{"compound": "low-density a-InGaZnO4 (ρ = 5.53 g/cm³)", "system": "O atom (bonded to 1 Ga and 2 Zn; 3.95 Å from the defect) at interstitial H (charge +1; as a hydroxyl; nearest metals Ga at 2.3 Å, Ga at 2.3 Å, Zn at 2.5 Å, In at 2.9 Å and In at 3.0 Å)", "method": "r2SCAN meta-GGA", "remark": "such values missed their lab check; a learned potential made the glass; includes a lasting rearrangement of the glass", "¹⁷O quadrupolar coupling constant C_Q [MHz]": 5.16, "ηQ": 0.55}